First-principles data

At the MACE-MPA-0 (machine-learned potential) level, Y<sub>4</sub>SeS<sub>2</sub> (space group #166) shows a bulk modulus B of 69 GPa.
At the TASK level, ordered SnS<sub>0.5</sub>Se<sub>0.5</sub>Te (space group #156) shows a mean density of states in a window of roughly ±0.2 eV centred on E<sub>F</sub> of 0.492 states/eV per atom.
At the vdW-DF level, Au5AgSb (space group P4/mmm) shows a wavenumber of the lowest-lying optical phonon at the Brillouin zone centre (negative if imaginary) of 45.09 cm-1.
At the rVV10 level, C<sub>24</sub>H<sub>16</sub>S<sub>2</sub> (space group #4) (remark: without LO-TO splitting) shows a top zone-centre optical mode of 3105 cm-1.
At the DFT-r2SCAN level, Gd<sub>2</sub>MnIr<sub>4</sub>As<sub>3</sub> (gadolinium manganese iridium arsenide) (space group #115) shows a bulk modulus B of 170 GPa.
According to PBEsol+DMFT, V6C3B (space group R3) (on the lattice of V6C3N) has a largest persistent d-electron local moment in the paramagnet of 0.127 μ_B, a maximum instantaneous local moment of a d shell of 1.788 μ_B and a quasi-particle mass in units of the bare band mass of 1.239.
According to DFT-HSE06, the Mn-Fe-Al compound Mn<sub>2</sub>FeAl<sub>5</sub> (space group #38) (remark: doubtful: it includes the strain energy of another functional's geometry) has a formation enthalpy of -0.05 eV/atom.
According to DFT-HSE06, RuNi2Al3 (space group P-3m1) has a mean density of states in a window of roughly ±0.2 eV centred on E<sub>F</sub> of 0.351 states/eV per atom, a single-crystal elastic constant C11 of 296.7 GPa, a single-crystal elastic constant C12 of 159.3 GPa, a single-crystal elastic constant C13 of 104.3 GPa, a single-crystal elastic constant C33 of 358.2 GPa and a single-crystal elastic constant C44 of -28.22 GPa.
At the DFT-PBEsol level, MgNiGaO<sub>4</sub> (magnesium nickel gallium oxide) (space group #74) (ε<sub>biax</sub> = -0.5% in the (100) plane) shows a V/N of 9.8 Å^3/atom.
At the DFT-PBEsol level, Ba<sub>2</sub>AlBiO<sub>6</sub> (barium aluminum bismuth oxide) (space group #225) shows a G<sub>VRH</sub> of 91.47 GPa, an aggregate Young's modulus Y (VRH) of 225.2 GPa, a single-crystal elastic constant C11 of 237.9 GPa, a single-crystal elastic constant C12 of 90.41 GPa, a single-crystal elastic constant C44 of 105.6 GPa and a Voigt-Reuss-Hill Poisson ratio ν<sub>VRH</sub> of 0.231.
At the PET-OMat-S (machine-learned potential) level, Ge<sub>2</sub>Si<sub>11</sub>C (space group #44) shows a bulk modulus B of 90 GPa.
At the PET-OMAD-S (machine-learned potential) level, Ti5Ru6 (space group Immm) (-1% biaxial strain in the (100) plane) shows a V/N of 14.5 Å^3/atom.
At the DFT-HSE06 level, Cd7STe6 (space group R3m) (+1% biaxial strain in the (0001) plane, other dimensions held) shows a theoretical E<sub>g</sub> (direct) of 1.197 eV, an E<sub>strained</sub> − E<sub>unstrained</sub> of 1.560 meV/atom and a half-trace of the in-plane stress tensor (compression negative) of 0.923 GPa.
At the DFT-HSE06 level, ZnGaF5 (space group Immm) shows a theoretical band-gap energy of 6.41 eV.
According to PET-OMat-S (machine-learned potential), Ni4AgCuAl2 (space group R-3m) (remark: without LO-TO splitting) has a top zone-centre optical mode of 300 cm-1.
At the DFT-PBEsol level, In3AlN3As (space group P3m1) shows a formation enthalpy of -0.15 eV/atom.
At the PET-MAD-S 1.6+D3(BJ) (machine-learned potential) level, Ga2TeSe (space group P63mc) shows a formation enthalpy of -0.54 eV/atom.
According to PET-MAD-S 1.6 (machine-learned potential), Al<sub>5</sub>In<sub>2</sub>As<sub>6</sub>Sb (space group #160) (+1.5% strain applied along the [1-100] axis) has a V/N of 25.4 Å^3/atom.
According to DFT-r2SCAN, the Cu-Ag compound Cu<sub>3</sub>Ag (space group #25) has a V/N of 13.0 Å^3/atom.
According to DFT (LDA), Sc<sub>2</sub>SeTe<sub>2</sub> (space group #166) has a mean density of states in a window of roughly ±0.2 eV centred on E<sub>F</sub> of 0.172 states/eV per atom, a G<sub>VRH</sub> of 25.16 GPa, an aggregate Young's modulus Y (VRH) of 61.19 GPa, a single-crystal elastic constant C11 of 88.92 GPa, a single-crystal elastic constant C12 of 18.46 GPa and a single-crystal elastic constant C13 of 15.70 GPa.
According to PET-OMat-S (machine-learned potential), the Ag-Cu compound Ag<sub>8</sub>Cu (space group #12) (ε<sub>biax</sub> = +3% in the (100) plane) has an E<sub>strained</sub> − E<sub>unstrained</sub> of 11.49 meV/atom and a half-trace of the in-plane stress tensor (compression negative) of 3.398 GPa.
At the DFT-HSE06 level, Al2SiSe (space group R-3m) shows a V/N of 18.3 Å^3/atom.
According to DFT-r2SCAN, CsCrSe<sub>2</sub> (cesium chromium selenide) (space group #166) has a magnetic moment of 0.75 μ_B/atom.
According to rev-vdW-DF2, TiMnTe<sub>4</sub> (titanium manganese telluride) (space group #12) (under an applied pressure of 6 GPa) has a mean density of states in a window of roughly ±0.2 eV centred on E<sub>F</sub> of 0.599 states/eV per atom, a spin polarization near the Fermi level of -21.38 % and a largest atomic spin magnetic moment of 2.500 μ_B.
At the MGGAC level, Ag<sub>2</sub>CaI<sub>4</sub> (silver calcium iodide) (space group #12) shows a theoretical band-gap energy of 3.16 eV.
At the r2SCAN+D3(BJ) level, Ga<sub>2</sub>ZnGeO<sub>6</sub> (space group #164) shows a V/N of 11.0 Å^3/atom.
According to WC, HgPb<sub>5</sub>SeTe<sub>5</sub> (space group #156) (remark: doubtful: it includes the strain energy of another functional's geometry) has a formation enthalpy of -0.31 eV/atom.
At the DFT-r2SCAN level, Zn<sub>2</sub>HfPbO<sub>6</sub> (zinc hafnium lead oxide) (space group #146) shows a V/N of 11.9 Å^3/atom.
At the DFT-PBEsol level, CaPdSe₂O₆ (space group C2/c) shows a theoretical E<sub>g</sub> (direct) of 1.887 eV.
At the MS-B86bl level, Cs2RbAgF6 (space group Fm-3m) shows a V/N of 22.9 Å^3/atom.
At the M06-HF level, cubic double perovskite CdWSr<sub>2</sub>O<sub>6</sub> shows a theoretical band-gap energy of 11.01 eV.
At the rVV10 level, xenon (space group #225) shows a V/N of 55.0 Å^3/atom.